Calculated properties

2H-SiC (space group P63mc, no. 186), started as wurtzite / HSE06+D3(BJ) / theoretical band gap: 3.18 eV; vs lab value: band gap = 3.3 eV (2H, 298 K, indirect, approximate)
Sn3Se5S, two-dimensional crystal / GGA-PBE / electron band mass: 0.34 m_0